Computed values

| crystal | symmetry | system | method | result |
|---|---|---|---|---|
| InGa5P5As | P3m1 | - | GGA-PBEsol | lowest zone-center optical phonon frequency (negative if imaginary) 41.85 1/cm |
| Sn3ZnSe4 | Amm2 | on the lattice of Cd3ZnSe4 | r²SCAN | lowest zone-center optical phonon frequency (negative if imaginary) -83.81 1/cm |
| Y2ScInN4 | Pmmm | - | GGA-PBEsol | lowest zone-center optical phonon frequency (negative if imaginary) 70.50 1/cm |
| cooperite (PtS) | - | -0.5% axial strain in the [100] direction | r²SCAN | lowest zone-center optical phonon frequency (negative if imaginary) 108.7 1/cm |
| Mg5STe4 | Imm2 | - | GGA-PBEsol | lowest zone-center optical phonon frequency (negative if imaginary) 37.57 1/cm; mean high-frequency relative permittivity 5.456; zero-frequency electronic refractive index (directional average) 2.336 |
| YAl2 | P6/mmm | - | HSE06 | lowest zone-center optical phonon frequency (negative if imaginary) 157.7 1/cm |
| Mo2PtNi | Pmmm | - | BEEF-vdW | lowest zone-center optical phonon frequency (negative if imaginary) 116.2 1/cm |
| PdSe2 | Pa-3 | - | r²SCAN | lowest zone-center optical phonon frequency (negative if imaginary) 68.98 1/cm |
| Rb3AgBr2 | I4/mmm | - | MACE-MPA-0 (machine-learned potential) | lowest zone-center optical phonon frequency (negative if imaginary) 25.15 1/cm |
| Ba4BiTe2I | I4/mmm | - | PET-OMAD-S (machine-learned potential) | lowest zone-center optical phonon frequency (negative if imaginary) 33.80 1/cm |
| RbVCl6 | C2/m | - | r²SCAN | lowest zone-center optical phonon frequency (negative if imaginary) 40.22 1/cm |
| Ba2MoZnN | P4/mmm | - | SevenNet-l3i5 (machine-learned potential) | lowest zone-center optical phonon frequency (negative if imaginary) -448.0 1/cm |
| CdMgPt2Al | I-4m2 | - | optPBE-vdW | lowest zone-center optical phonon frequency (negative if imaginary) 68.65 1/cm |
| WTi2Ru5 | Fmm2 | - | PET-OMAD-S (machine-learned potential) | lowest zone-center optical phonon frequency (negative if imaginary) 54.43 1/cm |
| CaYPt2 | P4/mmm | -0.75% axial strain in the [001] direction | PET-OMat-S (machine-learned potential) | lowest zone-center optical phonon frequency (negative if imaginary) 68.18 1/cm |
| LaRh2Zn3 | P6/mmm | +1% uniaxial strain along [1-100] | PET-MAD-S 1.6 (machine-learned potential) | lowest zone-center optical phonon frequency (negative if imaginary) 85.12 1/cm |
| LaIrGa5 | P4/mmm | cell parameters taken from LaCoGa5 | GGA-PBEsol | lowest zone-center optical phonon frequency (negative if imaginary) 80.17 1/cm |
| Al2HfN2 | R-3m | cell parameters taken from Sc2HfN2 | HSE06+D3(BJ) | lowest zone-center optical phonon frequency (negative if imaginary) 106.7 1/cm |
| Ca2BN2Cl | R-3m | - | GGA-PBEsol | lowest zone-center optical phonon frequency (negative if imaginary) 77.83 1/cm; mean high-frequency relative permittivity 3.615; direction-averaged lattice contribution to the thermal conductivity at 300 K 7.544 W/mK; basal-plane (⊥ c) lattice thermal conductivity at T = 300 K 8.748 W/mK; lattice thermal conductivity parallel to c (300 K) 5.135 W/mK; average κL at 300 K (isotopically pure) 7.809 W/mK |
| La2LiCuZn4 | Amm2 | - | PET-MAD-S 1.6 (machine-learned potential) | lowest zone-center optical phonon frequency (negative if imaginary) 53.87 1/cm |
| TaNbCo3Cu | R3m | - | GGA-PBEsol | lowest zone-center optical phonon frequency (negative if imaginary) -85.11 1/cm |
| CrB-type VB | - | (100) plane strained biaxially by -1.2% | r²SCAN | lowest zone-center optical phonon frequency (negative if imaginary) 292.1 1/cm |
| SnGe2Pb2 | Cm | - | GGA-PBEsol | lowest zone-center optical phonon frequency (negative if imaginary) 12.79 1/cm |
| ScIr2Pb | Fm-3m | - | GGA-PBEsol | lowest zone-center optical phonon frequency (negative if imaginary) 83.14 1/cm |